Simulation summary

formula  symmetry  functional  remark  result  measured
Ba2MnS3  Pnma  DFT-HSE06  -  calculated least direct gap 2.78 eV; calculated band gap with spin-orbit coupling 2.78 eV  -
ordered Mg0.5Cd0.5Te  P-4m2  DFT-HSE06  -  calculated least direct gap 2.29 eV; density 4.70 g/cm³; energy above competing phases 3 meV/atom  -
SrCuAs  P63/mmc  DFT-HSE06  -  calculated least direct gap 0.94 eV; density 5.55 g/cm³; energy above competing phases -138 meV/atom  -
Cr2Sb2O11  R-3m  r²SCAN+U  -  calculated least direct gap 1.81 eV  -
Ga2GeS  I-42d  DFT-HSE06  -  calculated least direct gap 1.65 eV  -
LiNbO3-type LiUO3  -  r²SCAN+U  -  calculated least direct gap 2.38 eV  -
Ca3SbBO3  P63/mmc  DFT-HSE06  -  calculated least direct gap 3.23 eV; calculated band gap with spin-orbit coupling 2.72 eV  -
RbSmS2  R-3m  DFT-HSE06  4f levels left out  calculated least direct gap 3.75 eV; calculated band gap with spin-orbit coupling 3.11 eV  -
SrBi4Ti4O15 (strontium bismuth titanate)  Cmcm  DFT-HSE06  -  calculated least direct gap 3.77 eV; calculated band gap with spin-orbit coupling 3.44 eV; density 7.51 g/cm³; energy above competing phases 31 meV/atom  SrBi4Ti4O15 (orthorhombic, four-layer bismuth layer structure, Cmc21): density 7.4456 g/cm³ (ceramic, X-ray density, X-ray diffraction)
LiSnI3  R-3  DFT-HSE06  -  calculated least direct gap 3.09 eV; calculated band gap with spin-orbit coupling 2.83 eV; density 4.52 g/cm³; energy above competing phases 44 meV/atom  -
Ba4Nb2O9  P-62m  DFT-HSE06  -  calculated least direct gap 4.92 eV  -
Cu2ZnSiTe3S  P1  DFT-HSE06  -  calculated least direct gap 1.67 eV  -